In the lab, GaCuS2 (I-42d) shows a bulk modulus of 96 GPa (gallite, isothermal, static compression). According to HSE06 hybrid DFT, chalcopyrite GaCuS₂ has a Young's modulus of 97.2 GPa, a shear modulus of 38 GPa and a bulk modulus of 79 GPa.
According to r2SCAN+rVV10, the (01-11) surface of Sr2(CN2)F2 (P-3m1) has a surface energy of 0.50 J/m2.